Computed values

| crystal | symmetry | case | method | result |
|---|---|---|---|---|
| gaseous [Al(NHtBu)3]2 | - | - | PBE0-D3(BJ) | r_min(Al–N), centre to ligand 1.810 Å; largest Al-N separation between central Al and a ligand N 1.968 Å; IAO charge on the central Al 1.11 e; atoms-in-molecules (AIM) charge of the central Al atom 2.48 e; internuclear distance between the central atoms 2.866 Å |
| gaseous Al(NEt2)3⁺ | - | doublet, cation of: tris(diethylamido)aluminium | ωB97X-D3(BJ) | shortest center-to-ligand Al-N distance 1.752 Å; maximum Al–N distance (central atom to ligand) 1.943 Å; minimum N-Al-N angle 109 °; maximum N–Al–N valence angle 142 ° |
| hexagonal AlN (aluminum nitride) | P63mc | wurtzite, uniaxial compression along [0001], all other stress components relaxed | r2SCAN meta-GGA | shortest Al–N bond length at peak stress among bonds present in the unstrained crystal 1.87 Å; longest Al-N distance at maximum stress among pairs that are neighbours in the undeformed lattice 1.88 Å |
| gaseous Al(N(CH3)2)2(dmap) | - | dmap: 1-dimethylamino-2-propoxide | PBE0-D3(BJ) | shortest Al-N coordination bond length, central Al to ligand N 1.805 Å; r_max(Al–N) between the central atom and its ligands 2.075 Å; center-to-ligand Al-O distance 1.748 Å; intrinsic atomic orbital (IAO) charge on the central Al 1.21 e; Bader atomic charge at the Al centre 2.49 e |
| gaseous [Al(NEtMe)3]2 | - | - | PBE0-D3(BJ) | r_min(Al–N), centre to ligand 1.811 Å; largest Al-N separation between central Al and a ligand N 1.984 Å; IAO charge on the central Al 1.14 e; atoms-in-molecules (AIM) charge of the central Al atom 2.47 e; internuclear distance between the central atoms 2.791 Å |